| crystal | case | functional | remark | result |
|---|---|---|---|---|
| Al(hfac) adsorbed on Ru(0001) | hfac: hexafluoroacetylacetonate | rev-vdW-DF2 | this method missed its lab check | ΔE_form, energy zero set by solid Al and H2O, CH4, HF and H2 gases 5.72 eV |
| O vacancy in the vicinity of the a-InGaZn4O7/a-Al2O3 interface | z = 3.7 Å into a-InGaZn4O7 (z = 0 at interface 1), bonding neighbors: 1 In, 3 Zn, E_F = 0 at the a-InGaZn4O7 VBM, O2 molecules as chemical potential reference | HSE | one site in one model; not checked against measurements | defect formation energy in charge state +1 1.43 eV; defect formation energy in charge state 0 3.04 eV |
| CH3CH2CH2CH adsorbed on Al-terminated Al3Ti(110) | - | RPBE//rev-vdW-DF2 | the same calculation in rev-vdW-DF2 missed its lab check | ΔE_f [CH4(g)/H2(g) reference] 3.90 eV |
| nitrogen-on-oxygen substitutional defect in amorphous indium-gallium-zinc oxide (In:Ga:Zn molar ratio of 5:1:3) | original O coordination: 1 Ga at 1.92 Å, 1 Zn at 2.14 Å, 2 In at 2.26 and 2.28 Å, electron chemical potential at the CBM, referred to half a molecule each of N2 and O2 | HSE06 (relaxed in HSE06) | a learned potential made the glass; not checked against measurements, and a related check on crystals missed; one site in one model | formation energy in charge state +1 4.99 eV; formation energy in charge state 0 4.84 eV; formation energy in charge state -1 3.68 eV |
| CCCC(C)O adsorbed on Al-terminated θ-CuAl2(001) | - | rev-vdW-DF2 | this method missed its lab check; the surface itself rearranges | reaction energy to form it from the gases CH4, H2O and H2 7.96 eV |
| F_O in amorphous In-Zn oxide (In:Zn = 1:3) | substituting for O that had Zn neighbors at 1.96, 1.96 and 1.99 Å and one In at 2.18 Å, Fermi energy at the conduction band edge, with respect to ½F2 and ½O2 | r²SCAN | a learned potential made the glass; not checked against measurements; one site in one model; may include the glass's own relaxation | formation energy in charge state +1 -1.46 eV |
| N2 molecule at an interstitial site in amorphous InGaZnO with an In:Ga:Zn ratio of 1:3:2 | adjacent to a void, where the charge 0 state is an N2 molecule with one N bound to Zn (2.29 Å) and one bound to no metal, Fermi energy at the conduction band edge, relative to gaseous N2 | r²SCAN | a learned potential made the glass; not checked against measurements; without dispersion; one site in one model | formation energy in charge state 0 1.49 eV |
| CCC adsorbed on Si-terminated TaSi2(10-12) | - | r2SCAN+rVV10//rev-vdW-DF2 | the same calculation in rev-vdW-DF2 missed its lab check; the surface itself rearranges | ΔE_f [CH4(g)/H2(g) reference] 4.80 eV |
| OH adsorbed on Rh(111) already carrying 3.0 CH2CHCH2 adsorbates per square nanometre | in-plane cell area 1.01 nm² | r2SCAN+rVV10//rev-vdW-DF2 | the same calculation in rev-vdW-DF2 missed its lab check on clean surfaces; the slab's lower magnetic state isn't used | ΔE_f [H2O(g)/H2(g) reference] -0.10 eV; E_ads − E_ads(clean surface), positive if weaker 0.08 eV |
| OH adsorbed on Mo(110) precovered with 8.9 Cl per nm² | 1.12 nm² cell | rev-vdW-DF2 | this method missed its lab check on clean surfaces; the layer rearranges into a higher form than its reference, and a lower one may exist | ΔE_f [H2O(g)/H2(g) reference] -0.68 eV; E_ads − E_ads(clean surface), positive if weaker 0.73 eV |
| nitrogen-on-oxygen substitutional defect in amorphous indium-gallium-zinc oxide (In:Ga:Zn molar ratio of 1:2:1) | O site originally coordinated by two Zn (1.87, 1.91 Å) and one In (1.99 Å), Fermi level at the CBM, referenced to ½N2 and ½O2 | r²SCAN | a learned potential made the glass; not checked against measurements, and a related check on crystals missed; one site in one model | formation energy in charge state -1 3.72 eV |
| SiHCl2 adsorbed on Ni/Si-terminated NiSi(111) precovered with 1.9 (Cp) per nm² | 1.54 nm² cell | rev-vdW-DF2 | this method missed its lab check on clean surfaces | reaction energy to form it from the gases HCl, SiH4 and H2 -2.82 eV |
| one added water molecule (whole or as two hydroxyls) in amorphous In-Ga oxide (In:Ga = 1:2) | at a site beside a void where it rests at charge 0 as two hydroxyls, with O bonded to In at 2.20 Å, In at 2.42 Å, In at 2.51 Å, and O bonded to Ga at 1.94 Å, Ga at 2.00 Å, Fermi level at the conduction band minimum, against water vapour | r²SCAN | a learned potential made the glass; not checked against measurements, and a related check on crystals missed; without dispersion; one site in one model | formation energy in charge state 0 -0.45 eV |
| CCC adsorbate on the Al/Ni-terminated NiAl(110) facet | - | rev-vdW-DF2 | this method missed its lab check | ΔE_f [CH4(g)/H2(g) reference] 6.15 eV |
| Mo(HF)NF2 bound to the (001) face of β-Mo2N terminated by both molybdenum and nitrogen | - | optB88-vdW//rev-vdW-DF2 | the same calculation in rev-vdW-DF2 missed its lab check | ΔE_f [Mo(s), HF(g), NH3(g), H2(g) reference] -3.21 eV |
| O2 molecule at an interstitial site in amorphous InGaZnO with an In:Ga:Zn ratio of 1:1:2 | at the edge of a void, where it stays an S = 1 O2 molecule at net charge 0, neither O attached to a metal, electron chemical potential at the CBM, O2 gas reservoir | DD-PBE0 | a learned potential made the glass; not checked against measurements, and a related check on crystals missed; without dispersion; one site in one model; includes a lasting rearrangement of the glass | formation energy in charge state -1 -0.43 eV; formation energy in charge state -2 -1.96 eV |
| Si-terminated PtSi(011) slab (axes b < a < c) carrying adsorbed SiCl2SiCl3 | - | RPBE//rev-vdW-DF2 | the same calculation in rev-vdW-DF2 missed its lab check | reaction energy to form it from the gases HCl, SiH4 and H2 -3.69 eV |
| N_O in amorphous In-Zn oxide (In:Zn = 1:1) | O site with O–In bonds of 2.08, 2.12 and 2.15 Å before defect formation, ε_F at the CBM, μ = ½E(N2) and ½E(O2) | HISS | a learned potential made the glass; not checked against measurements, and a related check on crystals missed; one site in one model; may include the glass's own relaxation; includes a lasting rearrangement of the glass | formation energy in charge state +1 6.91 eV |
| Sc(Me-amd)Cp adsorbed on Al/Sc-terminated Al3Sc(111) | Me-amd: N,N'-dimethylacetamidinate | RPBE//rev-vdW-DF2 | the same calculation in rev-vdW-DF2 missed its lab check | ΔE_f [Sc(s), CH4(g), NH3(g), H2(g) reference] 8.86 eV |
| F_O in amorphous Ga-Zn oxide (Ga:Zn = 1:1) | Fermi level at the conduction band edge, reference states ½F2 and ½O2, oxygen site with original nearest neighbors Ga (1.80 Å) and Zn (1.85, 1.96 Å) | DD-PBE0 | a learned potential made the glass; not checked against measurements; one site in one model; includes a lasting rearrangement of the glass | formation energy in charge state +1 0.43 eV |
| O at an interstitial site in amorphous In-Ga-Zn oxide (In:Ga:Zn = 3:2:1 at. ratio) | at a site where it rests at charge 0 as a peroxide ion, with O bonded to Ga at 1.93 Å, In at 2.28 Å, and O bonded to In at 2.25 Å, Fermi level at the conduction band minimum, against ½O2 | DD-PBE0 | a learned potential made the glass; not checked against measurements, and a related check on crystals missed; one site in one model; includes a lasting rearrangement of the glass | formation energy in charge state 0 0.68 eV |
| BN(C(CH3)(NCH3))(CH3) adsorbed on the Co(0001) surface | - | optB88-vdW//rev-vdW-DF2 | the same calculation in rev-vdW-DF2 missed its lab check | E_f (vs. BH3(g), NH3(g), CH4(g), H2(g)) 1.53 eV |
| Ta(CO)3/ε-TaN(10-11) (N-terminated surface) | - | optB88-vdW//rev-vdW-DF2 | the same calculation in rev-vdW-DF2 missed its lab check | ΔE_f [Ta(s), CH4(g), H2O(g), H2(g) reference] 1.84 eV |
| Mo(CO)3 adsorbed on Mo/Si-terminated tetragonal MoSi2(110) | - | r2SCAN+rVV10//rev-vdW-DF2 | the same calculation in rev-vdW-DF2 missed its lab check | ΔE_f [Mo(s), CH4(g), H2O(g), H2(g) reference] 4.96 eV |
| CH2CCCHCHC adsorbate on the Al/Ir-terminated IrAl(110) facet | - | RPBE//rev-vdW-DF2 | the same calculation in rev-vdW-DF2 missed its lab check | ΔE_f [CH4(g)/H2(g) reference] 9.03 eV |
| CF2C(O)CC(CF)O adsorbed on the Cu(111) surface | - | r2SCAN+rVV10//rev-vdW-DF2 | the same calculation in rev-vdW-DF2 missed its lab check | E_f (vs. H2O(g), CH4(g), HF(g), H2(g)) 12.26 eV |
| interstitial O in amorphous InGaZnO4 of low density (4.75 g/cm³) | at a site where it rests at charge 0 as a peroxide ion, with O bonded to Zn at 2.01 Å, In at 2.25 Å, and O bonded to Ga at 1.90 Å, In at 2.27 Å, Fermi level at the conduction band minimum, against ½O2 | HISS | a learned potential made the glass; not checked against measurements, and a related check on crystals missed; one site in one model | formation energy in charge state 0 0.63 eV; formation energy in charge state -2 -1.99 eV |
| an interstitial O2 molecule in amorphous Ga-Zn oxide (Ga:Zn = 1:2) | at a site beside a void where it rests at charge 0 as a triplet O2 molecule, with O bonded to no metal, and O bonded to no metal, Fermi level at the conduction band minimum, against O2 gas | HSE | a learned potential made the glass; not checked against measurements, and a related check on crystals missed; without dispersion; one site in one model | formation energy in charge state 0 0.20 eV; formation energy in charge state -1 -0.43 eV |
| CHNH adsorbed on Si-terminated IrSi(011) (axes b < a < c) | - | r2SCAN+rVV10//rev-vdW-DF2 | the same calculation in rev-vdW-DF2 missed its lab check | reaction energy to form it from the gases CH4, NH3 and H2 0.89 eV |
| Ti(HN(CH3)2)(N(CH3)2)(NH2) adsorbed on N/Ti-terminated TiN(100) | - | r2SCAN+rVV10//rev-vdW-DF2 | the same calculation in rev-vdW-DF2 missed its lab check | ΔE_f [Ti(s), CH4(g), NH3(g), H2(g) reference] 0.90 eV |
| N vacancy close to the Si3N4/Al0.25Ga0.75N interface for the two polar orientations of Al0.25Ga0.75N | 5.8 Å into the Al0.25Ga0.75N from interface 2, the N face, (000-1), of Al0.25Ga0.75N against Si3N4, at a site bonded to 2 Al + 2 Ga, Fermi level at the VBM of Al0.25Ga0.75N, against N2 molecules | r²SCAN | one site in one model; not checked against measurements | defect formation energy in charge state +3 1.05 eV; defect formation energy in charge state +2 1.34 eV; defect formation energy in charge state +1 1.73 eV; defect formation energy in charge state 0 4.75 eV |
| SiCl2SiCl3 adsorbed on Co/Si-terminated CoSi(100) | - | RPBE//rev-vdW-DF2 | the same calculation in rev-vdW-DF2 missed its lab check; an adsorbate has partly split | reaction energy to form it from the gases HCl, SiH4 and H2 -3.92 eV |